Formula  Space group  Case  Functional  Result
W8Cr (110) surface  I4/mmm  film thickness 13.2 Å  HSE06  theoretical energy band gap 0.00 eV
NaBi2TaO6  R3  substitutional Mo impurity at the Ta site, 1 out of 4  PBEsol  net spin magnetization integrated over the cell 1 Bohr magnetons